Calculated properties

[optB88-vdW] SrNiSi3 (I4mm), Ge substituting for Si (5-fold site), 1 in 27 (remark: doubtful: it includes the strain energy of another functional's geometry): substitution energy = -0.04 eV
[MACE-MPA-0+D3(BJ) (machine-learned potential)] magnesium orthosilicate (Cmc21), Bi incorporated on the Mg sublattice (Bi(Mg)) (4-fold site), 1 in 20: substitution energy = 6.07 eV
[rVV10] stibnite antimony trisulfide, Pd incorporated on the Sb sublattice (Pd(Sb)) (5-fold site), 1 in 16: substitution energy = 1.14 eV
[r2SCAN+rVV10] BiTeO3I (P21/c), Sb incorporated on the Bi sublattice (Sb(Bi)), 1 in 4 (remark: doubtful: it includes the strain energy of another functional's geometry): substitution energy = 0.48 eV
[MACE-MPA-0 (machine-learned potential)] Zn4NiSc (Pmma), W incorporated on the Sc sublattice (W(Sc)), 1 in 4: substitution energy = 2.87 eV
[r²SCAN] VY2O5 (C2/c), Sb incorporated on the vanadium sublattice (Sb(V)), 1 in 4: substitution energy = 3.87 eV
[PET-MAD-S 1.6 (machine-learned potential)] SnIr2La5 (Fmmm), Al incorporated on the Sn sublattice (Al(Sn)), 1 in 4: substitution energy = 1.39 eV
[MACE-MPA-0 (machine-learned potential)] AlPd3Sr2Si4 (C222), Pt incorporated on the Pd sublattice (Pt(Pd)) (5-fold site), 1 in 9: substitution energy = -0.67 eV
[vdW-DF-C09] Au4Si (C2221), Sn incorporated on the Si sublattice (Sn(Si)), 1 in 6 (remark: doubtful: it includes the strain energy of another functional's geometry): substitution energy = 0.73 eV
[r²SCAN] PdIn (Pm-3m), Si substituting for In, 1 in 16 (remark: doubtful): substitution energy = 0.86 eV
[PET-OMat-S (machine-learned potential)] GaFeMn2C (P2/m), B incorporated on the C sublattice (B(C)), 1 in 6: substitution energy = 0.33 eV
[r²SCAN] sodium hexafluorovanadate(III) (P21/c), Mg incorporated on the vanadium sublattice (Mg(V)), 1 in 4: substitution energy = -0.49 eV
[r2SCAN+SOC] D022 vanadium trialuminide, Re incorporated on the vanadium sublattice (Re(V)), 1 in 9: substitution energy = 0.64 eV
[SevenNet-0 (machine-learned potential)] FeMn3B4 (Pm), Cu incorporated on the Fe sublattice (Cu(Fe)), 1 in 4: substitution energy = 1.51 eV
[r²SCAN] Pd2BaPSb (Fmmm), S incorporated on the P sublattice (S(P)), 1 in 6: substitution energy = -0.54 eV
[r2SCAN+rVV10+SOC] Al2Zn9Sc3 (C2/m), Nb incorporated on the Sc sublattice (Nb(Sc)) (12-fold site), 1 in 6 (remark: doubtful: it includes the strain energy of another functional's geometry): substitution energy = 1.60 eV
[BEEF-vdW] Cu3MgBa2Sb4 (C222), Pt incorporated on the Cu sublattice (Pt(Cu)) (4-fold site), 1 in 9 (remark: doubtful: it includes the strain energy of another functional's geometry): substitution energy = -0.49 eV
[r2SCAN-L] GaV4SiN2 (P-6m2), In incorporated on the vanadium sublattice (In(V)) (site 1 of 2), 1 in 16 (remark: doubtful: it includes the strain energy of another functional's geometry): substitution energy = 4.13 eV
[PET-OMAD-S (machine-learned potential)] cadmium cyanamide (R-3m), Hf incorporated on the Cd sublattice (Hf(Cd)), 1 in 8: substitution energy = -3.35 eV
[r²SCAN] K2BaMgP2O8 (P-3m1), Sn substituting for P, 1 in 6: substitution energy = 7.75 eV
[PET-OMAD-S (machine-learned potential)] Cd6S4SeTe (P1), Zn substituting for Cd (next to 3 S and 1 Se), 1 in 24: substitution energy = -0.09 eV
[r²SCAN] Ag2BaSiSTe3 (Cm), Sb incorporated on the Si sublattice (Sb(Si)), 1 in 4: substitution energy = 1.54 eV
[PBEsol] Mg2RuPt9 (P4/mmm), Ir substituting for Pt (site 3 of 4), 1 in 18: substitution energy = 0.76 eV
[LDA] W4Ti4C5 (R3m), P incorporated on the C sublattice (P(C)) (site 2 of 3), 1 in 10 (remark: doubtful: it includes the strain energy of another functional's geometry): substitution energy = 1.87 eV